First-principles data

At the r2SCAN level, Au9Pd3Ca2 (C222) shows a density of states at the Fermi energy including spin-orbit interaction of 0.21 per eV per atom.
At the r2SCAN level, AuPdBa4 (P4/mmm) shows a density of states at the Fermi energy including spin-orbit interaction of 0.71 per eV per atom.
According to r2SCAN, Al9Hf2Sc (P4/mmm) has a density of states at the Fermi energy including spin-orbit interaction of 0.33 per eV per atom and an atomisation energy per atom including spin-orbit effects of 4.47 eV atom⁻¹.
According to r2SCAN, Sn4AlPt3La2 (P-4m2) has a density of states at the Fermi energy including spin-orbit interaction of 0.35 per eV per atom.
According to r2SCAN, Cr4HgCuS8 (F-43m) has a density of states at the Fermi energy including spin-orbit interaction of 0.38 per eV per atom.
At the r2SCAN level, Li2PuZr2Se6 (C2/m) shows a density of states at the Fermi energy including spin-orbit interaction of 0.36 per eV per atom.
According to r2SCAN, Nb6PtC4 (Cmcm) has a density of states at the Fermi energy including spin-orbit interaction of 0.42 per eV per atom and an atomisation energy per atom including spin-orbit effects of 7.37 eV atom⁻¹.
According to r2SCAN, Pt4YCa3 (I4/mmm) has a density of states at the Fermi energy including spin-orbit interaction of 0.35 per eV per atom and an atomisation energy per atom including spin-orbit effects of 4.85 eV atom⁻¹.
At the r2SCAN level, Sn6Mn4Ca (I-42m) shows a density of states at the Fermi energy including spin-orbit interaction of 0.46 per eV per atom.
According to r2SCAN, AuRh2Zr (P4/mmm) has a density of states at the Fermi energy including spin-orbit interaction of 0.75 per eV per atom.
At the r2SCAN level, Au6AgMn2 (C2/m) shows a density of states at the Fermi energy including spin-orbit interaction of 0.30 per eV per atom.
According to r2SCAN, GaIr4La2Ge3 (P-4m2) has a density of states at the Fermi energy including spin-orbit interaction of 0.52 per eV per atom.
According to r2SCAN, SnRu6Ti5 (Immm) has a density of states at the Fermi energy including spin-orbit interaction of 0.12 per eV per atom.
According to r2SCAN, AuCu2Pd2Mn (Pmc21) has a density of states at the Fermi energy including spin-orbit interaction of 0.28 per eV per atom.
At the r2SCAN level, SnPd6Ba2B (R-3m) shows a density of states at the Fermi energy including spin-orbit interaction of 0.55 per eV per atom.
According to r2SCAN, LaIrSbO (P4/nmm) has a density of states at the Fermi energy including spin-orbit interaction of 0.32 per eV per atom.